Simulation summary

| compound | system | theory | remark | breaking Mo-Cl bond distance at the TS [Å] | magnitude of the imaginary frequency at the transition state in the rigid-slab approximation [cm^-1] | total net Bader charge of the adsorbed species in the TS geometry [e] | zero-point energy correction to the forward activation energy [eV] |
|---|---|---|---|---|---|---|---|
| dissociation of adsorbed MoCl into adsorbed Mo and Cl on the Si-terminated Mo3Si(110) surface precovered with 5.9 O per nm² | periodic surface cell of 1.35 square nanometres | rev-vdW-DF2 | the barrier may be too high, as the path starts above the reactants' lowest state; the layer rearranges into a higher form than its reference, and a lower one may exist | 3.60 | 32 | -0.08 | -0.01 |